## Ru5Si3 [Pbam], +1.6% biaxial strain in the (001) plane
GGA-PBEsol results
remark: doubtful: the average over energy may be far from the value at the Fermi level itself, and can even change the other way
density of states within about 0.4 eV of the Fermi level: 0.743 states/eV per atom

## B1 CdTe, -2.25% strain along the [110] axis, no transverse cell relaxation
r²SCAN results
calculated band gap: 0.00 eV
experiment: unstrained CdTe (F-43m): band gap = 1.47 eV (direct)

## ZnCuO2 [P3m1]
GGA-PBE results
formation energy: -0.90 eV/atom

## SrCaCu2O4 [I4/mmm], +1% biaxial strain in the (001) plane, other dimensions held
GGA-PBE results
density of states within about 0.2 eV of the Fermi level: 0.196 states/eV per atom
energy relative to the unstrained cell: 2.312 meV/atom

## ordered In0.5Al0.5P [P3m1], (11-20) biaxial strain, ε_∥ = +2%, ε_⊥ = 0
GGA-PBEsol results
energy relative to the unstrained cell: 9.831 meV/atom
mean in-plane stress, positive in tension: 3.345 GPa

## SnNi2Sc2 [P4/mbm]
r²SCAN results
remark: doubtful: it includes the strain energy of another functional's geometry
formation energy: -0.61 eV/atom

## Ni4Dy3YSb4 [P-43m], under 12 GPa pressure
GGA-PBEsol results
lattice constant a: 6.065 Å
density: 9.662 g/cm³
mean distance to the nearest neighbour: 2.625 Å
mean distance from the Dy site to its 4 nearest neighbours: 2.625 Å

## Au7AgO4 [P2/m]
GGA-PBEsol results
density: 12.58 g/cm³
mean distance to the nearest neighbour: 2.055 Å
lattice constant a: 4.762 Å
lattice constant b: 6.068 Å
lattice constant c: 7.318 Å
β of the conventional cell: 104.5 °